Computed values

Q: What does DFT-PBEsol give for NbTa2K3O9 (P-3m1)?
A: The average electron effective mass is 0.39 m_0.

Task: estimate the MACE-MPA-0 (machine-learned potential) result for KAlSeTe (I212121) (+2.4% uniaxial strain along [010]).
Answer: E_strained − E_unstrained 2.030 meV/atom and longitudinal stress in uniaxial tension (+) or compression (−) 0.823 GPa

Task: estimate the r2SCAN+SOC result for CoCdS2 (P-4m2) (remark: not the ground state).
Answer: reciprocal of the direction-averaged inverse hole effective mass 1.043 m_0, largest local spin magnetic moment μ_spin 2.531 Bohr magnetons and maximum absolute local orbital moment 0.091 Bohr magnetons

Q: What does PET-MAD-S 1.6 (machine-learned potential) give for Al5PtIr4 (P4/mmm) (remark: doubtful: it relaxed to a cell whose proportions differ from the given one's by over 8%; without LO-TO splitting)?
A: The ω_max(Γ) is 421 cm⁻¹.